DFT results

Within r2SCAN ΔSCF, a Ga atom (neighbours O at 1.84, 1.85 and 1.87 Å; H at 1.55 Å; nearest metal Zn at 2.94 Å; 1.55 Å from the defect) at interstitial H (charge -1; as H on metal; nearest metals Ga at 1.5 Å, Zn at 1.7 Å, Ga at 2.9 Å, Ga at 3.3 Å and Ga at 3.4 Å) in a-InGaZnO (In:Ga:Zn = 1:4:1) (remark: not checked against measurements; a learned potential made the glass; usually not the lowest form at this charge; without the cell's charged background, about 0.2 eV higher per unit of positive charge) is found to have a Ga 2p core-level binding energy shift relative to the Ga average in the defect-free film of -0.21 eV.

Within HSE06 ΔSCF on r2SCAN geometries, a Ga atom (with a share of the trapped electrons; neighbours O at 1.88, 1.88 and 1.89 Å; nearest metal In at 2.67 Å; 1.57 Å from the defect) at an O vacancy (charge 0; the missing O was bonded to 1 In, 2 Ga and 1 Zn; nearest metals Ga at 1.6 Å, In at 1.6 Å, Zn at 1.9 Å, Ga at 3.2 Å and Ga at 3.2 Å) in a-InGaZnO (In:Ga:Zn = 1:2:1) (remark: not checked against measurements; a learned potential made the glass; includes a lasting rearrangement of the glass) is found to have a Ga 2p core-level binding energy shift relative to the Ga average in the defect-free film of -0.43 eV.

A Ga atom (with a share of the trapped electrons; neighbours O at 1.88, 1.89 and 1.94 Å; nearest metal Zn at 2.75 Å; 1.46 Å from the defect) at an O vacancy (charge 0; the missing O was bonded to 2 In, 1 Ga and 1 Zn; nearest metals Ga at 1.5 Å, In at 1.9 Å, Zn at 2.0 Å, In at 2.6 Å and Ga at 3.0 Å) in a-InGaZnO (In:Ga:Zn = 3:1:2) was studied in LAK ΔSCF on r2SCAN geometries (remark: not checked against measurements; a learned potential made the glass), where its Ga 2p core-level binding energy shift relative to the Ga average in the defect-free film equals -0.50 eV.

Within HSE06 ΔSCF on r2SCAN geometries, a Ga atom (neighbours O at 1.85, 1.92, 1.96, 2.04, 2.09 and 2.10 Å; nearest metal Ga at 2.82 Å; 3.77 Å from the defect) at an O vacancy (charge +2; the missing O was bonded to 3 Ga; nearest metals Ga at 1.9 Å, Ga at 2.1 Å, Ga at 2.3 Å, Ga at 3.0 Å and Ga at 3.1 Å) in glassy Ga2O3 (remark: not checked against measurements; a learned potential made the glass; includes a lasting rearrangement of the glass; without the cell's charged background, about 0.2 eV higher per unit of positive charge) is found to have a Ga 2p core-level binding energy shift relative to the Ga average in the defect-free film of -0.87 eV.

A Ga atom (neighbours O at 1.87, 1.88 and 1.92 Å; H at 1.54 Å; nearest metal In at 2.93 Å; 1.54 Å from the defect) at an O vacancy holding two H (charge 0; as two H on metals; the missing O was bonded to 1 In and 2 Ga; nearest metals Ga at 1.9 Å, In at 2.4 Å, In at 3.1 Å, Ga at 3.3 Å and Ga at 3.4 Å) in a-In-Ga-O (cation ratio In:Ga = 1:2) was studied in HSE06 ΔSCF on r2SCAN geometries (remark: not checked against measurements; a learned potential made the glass; includes a lasting rearrangement of the glass), where its Ga 2p core-level binding energy shift relative to the Ga average in the defect-free film equals -0.38 eV.

Within LAK ΔSCF on r2SCAN geometries, a Ga atom (neighbours O at 1.83, 1.86 and 1.88 Å; H at 1.57 Å; nearest metal In at 3.05 Å; 1.57 Å from the defect) at an O vacancy holding one H (charge -1; as H on metal; the missing O was bonded to 1 In, 1 Ga and 1 Zn; nearest metals In at 1.7 Å, In at 2.0 Å, In at 2.3 Å, Zn at 2.3 Å and Zn at 3.7 Å) in amorphous In-Ga-Zn oxide (In:Ga:Zn = 5:1:6) (remark: not checked against measurements; a learned potential made the glass; the structure isn't a minimum in HSE06; metals trap two of the electrons, and in HSE06 such forms are almost never as stable as charge +1; without the cell's charged background, about 0.2 eV higher per unit of positive charge) is found to have a Ga 2p core-level binding energy shift relative to the Ga average in the defect-free film of -0.03 eV.

A Ga atom (with a share of the trapped electrons; neighbours O at 1.88, 1.90 and 1.96 Å; nearest metal Zn at 2.51 Å; 1.62 Å from the defect) at an O vacancy (charge 0; the missing O was bonded to 2 In, 1 Ga and 1 Zn; nearest metals Ga at 1.6 Å, Zn at 1.7 Å, In at 2.5 Å, In at 3.2 Å and Ga at 3.8 Å) in low-density a-InGaZnO4 (ρ = 5.24 g/cm³) was studied in r2SCAN ΔSCF (remark: not checked against measurements; a learned potential made the glass), where its Ga 2p core-level binding energy shift relative to the Ga average in the defect-free film equals -0.68 eV.

A complex of carbon incorporated on the silicon sublattice and gallium incorporated on the silicon sublattice (C_Si–Ga_Si) in α-quartz silicon dioxide [P3_221] (charge -1, atom: Ga with 4 O at 1.81 to 1.85 Å, part of the defect) was studied in HSE06 ΔSCF on r2SCAN geometries (remark: such values missed their lab check, which had only other elements), where its Ga 2p core-level binding energy shift relative to substitutional Ga on the Si site in charge state -1 equals 0.34 eV.

A Ga atom (neighbours O at 1.90, 1.92, 1.94 and 1.97 Å; H at 1.68 Å; nearest metal Ga at 3.11 Å; 1.68 Å from the defect) at an O vacancy holding two H (charge 0; as two H on metals; the missing O was bonded to 1 In and 2 Ga; nearest metals Ga at 1.8 Å, In at 2.1 Å, Ga at 2.9 Å, Ga at 3.0 Å and Ga at 3.3 Å) in a-In-Ga-O (cation ratio In:Ga = 1:1) was studied in LAK ΔSCF on r2SCAN geometries (remark: not checked against measurements; a learned potential made the glass; includes a lasting rearrangement of the glass), where its Ga 2p core-level binding energy shift relative to the Ga average in the defect-free film equals -0.41 eV.

Within r2SCAN ΔSCF on HSE06 geometries, a Ga atom (bonded to 3 O at 1.82 to 1.84 Å and 1 N at 1.86 Å; bonded to the added N; 6.8 Å into the amorphous InGa3Zn2O8 from the interface) at an O vacancy with added N (charge -1; 6.2 Å into the amorphous InGa3Zn2O8 from the interface) in a stack of amorphous InGa3Zn2O8 capped with amorphous HfO2 (remark: atoms' shifts narrowly missed their lab check; one small model of the interface; includes a wider rearrangement of the stack) is found to have a Ga 2p XPS peak shift toward higher binding energy from the average position inside the amorphous InGa3Zn2O8 before the defect is introduced of -0.83 eV.

Within HSE06 ΔSCF on r2SCAN geometries, the nearest metal to an H on metal at an O vacancy holding two H (charge 0) in amorphous In-Ga-Zn oxide (In:Ga:Zn = 1:3:2) (remark: not checked against measurements; a learned potential made the glass; some sites aren't minima in HSE06; some sites include a lasting rearrangement of the glass) is found to have a Ga 2p core-level shift (CLS) averaged over 8 Ga sites and referenced to the mean Ga binding energy in the defect-free film of 0.06 eV, a Ga 2p XPS binding-energy shift from the element's average in the defect-free film (lowest of 8 sites occupied by Ga) of -0.42 eV, a Ga 2p chemical shift with respect to the average Ga 2p binding energy in the defect-free film, highest of 8 sites where that atom is gallium of 0.55 eV and a 1σ width of the Ga 2p core-level shift (CLS) distribution for the 8 sites where that species is Ga of 0.35 eV.

A Ga atom (bonded to 3 O at 1.82 to 1.94 Å and 1 In at 2.59 Å; 1.5 Å from the defect's centre; 2.4 Å into the amorphous InGaZnO4 from the interface) at an O vacancy (charge 0; 1.3 Å into the amorphous InGaZnO4 from the interface) in a stack of amorphous InGaZnO4 capped with amorphous SiO2 was studied in PBEsol ΔSCF on HSE06 geometries (remark: atoms' shifts narrowly missed their lab check; one small model of the interface; includes a wider rearrangement of the stack), where its Ga 2p core-level shift relative to the same atom in the defect-free structure equals -0.61 eV, its Ga 2p core-level shift in the initial-state approximation, with respect to the same atom in the absence of the defect equals 0.00 eV and its final-state (screening) contribution to the Ga 2p binding energy shift relative to the same atom in the defect-free structure equals -0.61 eV.

Within r2SCAN ΔSCF, a Ga atom (neighbours O at 1.81, 1.84 and 1.85 Å; H at 1.73 Å; nearest metal Zn at 2.95 Å; 1.73 Å from the defect) at an O vacancy holding two H (charge +2; as one H on metal and a hydroxyl; the missing O was bonded to 1 In, 1 Ga and 2 Zn; nearest metals Ga at 1.9 Å, Zn at 2.0 Å, Zn at 2.2 Å, In at 3.1 Å and Ga at 3.5 Å) in a-InGaZnO (In:Ga:Zn = 1:3:6) (remark: not checked against measurements; a learned potential made the glass; without the cell's charged background, about 0.2 eV higher per unit of positive charge) is found to have a Ga 2p core-level binding energy shift relative to the Ga average in the defect-free film of 0.41 eV.

A complex of aluminum incorporated on the gallium sublattice and a gallium-site vacancy (Al_Ga–V_Ga) in wurtzite gallium(III) nitride [P6_3mc] (charge -3, atom: Ga with 4 N at 1.85 to 1.99 Å, 3.1 Å from the defect) was studied in r2SCAN ΔSCF (remark: such values missed their lab check, which had only other elements), where its Ga 2p core-level binding energy shift from the defect-free crystal equals -1.42 eV, its initial-state term of ΔEB(Ga 2p) (defective minus perfect crystal) equals -1.43 eV and its core-hole screening component of the gallium 2p XPS chemical shift vs. the defect-free crystal equals 0.01 eV.

A Ga atom (neighbours O at 1.83, 1.84 and 1.87 Å; H at 1.64 Å; nearest metal Ga at 3.18 Å; 1.64 Å from the defect) at an O vacancy holding one H (charge +1; as H on metal; the missing O was bonded to 2 In and 2 Ga; nearest metals Ga at 1.8 Å, Ga at 2.1 Å, In at 2.5 Å, In at 2.5 Å and Zn at 3.2 Å) in amorphous In-Ga-Zn oxide (In:Ga:Zn = 4:2:3) was studied in HSE06 ΔSCF on r2SCAN geometries (remark: not checked against measurements; a learned potential made the glass; without the cell's charged background, about 0.2 eV higher per unit of positive charge), where its Ga 2p core-level binding energy shift relative to the Ga average in the defect-free film equals 0.24 eV.

Within LAK ΔSCF on r2SCAN geometries, a Ga atom (neighbours O at 1.81, 1.85, 1.90 and 1.90 Å; nearest metal In at 2.95 Å; 3.76 Å from the defect) at an O vacancy (charge +2; the missing O was bonded to 2 In and 2 Ga; nearest metals In at 2.2 Å, Ga at 2.2 Å, Ga at 2.3 Å, In at 2.4 Å and In at 3.0 Å) in amorphous In-Ga-Zn oxide (In:Ga:Zn = 3:2:1) (remark: not checked against measurements; a learned potential made the glass; includes a lasting rearrangement of the glass; without the cell's charged background, about 0.2 eV higher per unit of positive charge) is found to have a Ga 2p core-level binding energy shift relative to the Ga average in the defect-free film of 0.80 eV.